DFT results

According to rev-vdW-DF2, C2H6/Ni(111) (remark: this method missed its lab check) has an E_ads (negative if bound) of -0.24 eV and a formation energy relative to CH4(g) and H2(g) of 0.48 eV.

According to rev-vdW-DF2, C2H4 adsorbed on bare Ru(0001) (coverage 0.99 per nm², intact) (remark: the same calculation in r2SCAN+rVV10 missed its lab check) has an adsorption energy E_ads (negative = exothermic) of -1.45 eV.

At the r2SCAN+rVV10 level, AlEt3 adsorbed on amorphous HfO2 with 6.7 OH per nm² (coverage 0.84 per nm², intact) (remark: not checked against measurements; one small patch, and a learned potential made the glass; counts from the monomer, though the vapour can be largely dimers) shows an adsorption energy E_ads (negative = exothermic) of -2.01 eV.

At the RPBE-D3//r2SCAN+rVV10 level, H2Se adsorbed on Cl-terminated Si(100)-(2×1) with one Cl per dimer atom (adsorbed without dissociation, 0.85/nm²) (remark: not checked against measurements) shows an adsorption energy E_ads (negative = exothermic) of -0.17 eV.